an extra Mo atom in amorphous SiBCN with 8% H, mean over cells' lowest sites
functional: r²SCAN+rVV10 on r²SCAN geometries
remark: not checked against measurements; the glass is a bond-switching model; the guest binds to a flaw of the glass in some cells
(+/0) level relative to the valence band maximum: 0.66 eV

hafnon (HfSiO4), magnesium substitutional on hafnium
functional: DFT-HSE06
remark: the host's gap may be too narrow
(0/2-) level relative to the valence band maximum: 1.18 eV
(0/2-) level's depth below the conduction band minimum: 6.04 eV

beta-Si3N4 (P63/m), Mn on Si's site, net spin 4 μB at charge -1 and 5 μB at charge -2
functional: DFT-HSE06
(-/2-) level relative to the valence band maximum: 2.88 eV
(-/2-) level's depth below the conduction band minimum: 2.89 eV

bixbyite In2O3, nitrogen substitutional on oxygen
functional: DFT-HSE06
remark: the host's gap may be too narrow; not checked against measurements
(3+/2+) level relative to the valence band maximum: 1.27 eV
(3+/2+) level's depth below the conduction band minimum: 1.34 eV
acceptor ionization energy (0/-): 1.92 eV
(0/-) level's depth below the conduction band minimum: 0.69 eV

(Mo_WV_Se) pair in suspended monolayer 2H-WSe2
functional: rev-vdW-DF2
remark: such values missed their lab check
acceptor ionization energy (0/-): 1.36 eV
(0/-) level's depth below the conduction band minimum: 0.24 eV
position of the 0/-1 defect transition level relative to E_vac: -3.96 eV

an adatom of Se on free-standing monolayer PdSe2 (pentagonal)
functional: dielectric-dependent range-separated hybrid r²SCAN
remark: such values missed their lab check
acceptor ionization energy (0/-): 2.50 eV
(0/-) level's depth below the conduction band minimum: 0.31 eV
position of the 0/-1 defect transition level relative to E_vac: -3.80 eV

quartz (SiO2) (P3221, trigonal), boron substitutional on silicon, net spin moment: 2 μB for charge +1, 1 μB for charge 0, metastable defect configuration for charge +1
functional: HISS
remark: the same atoms are lower as another defect; this method missed its lab check
(+/0) level relative to the valence band maximum: 0.44 eV
donor ionization energy (+/0): 8.53 eV

ordered In0.75Al0.25As (P-43m, cubic), magnesium interstitial defect, chemically ordered alloy
functional: r²SCAN+rVV10 with HSE06 band edges + a hydrogenic model with r²SCAN's band mass
remark: a lower state may be missing; spin-orbit coupling matters here, and is left out
(2+/+) level relative to the valence band maximum: 1.01 eV
(2+/+) level's depth below the conduction band minimum: 0.02 eV
(+/0) level relative to the valence band maximum: 1.03 eV
donor ionization energy (+/0): 0.00 eV